First-principles data

* encounter complex in the gas-phase protolytic reaction of WO₂Cl₂ with PH₃ yielding WO₂(PH₂)Cl and HCl, spin singlet: ωB97X-D3(BJ) W-Cl bond length (bond that breaks during the reaction) 2.37 angstrom, Mayer bond order for the tungsten–chlorine bond that undergoes cleavage in the reaction 0.86, H-P bond length (bond that breaks during the reaction) 1.40 angstrom, Mayer bond order for the hydrogen–phosphorus bond that undergoes cleavage in the reaction 0.95, separation of the tungsten and phosphorus atoms between which the reaction forms a bond 2.57 angstrom, MBO of the W–P bond that forms in the reaction 0.59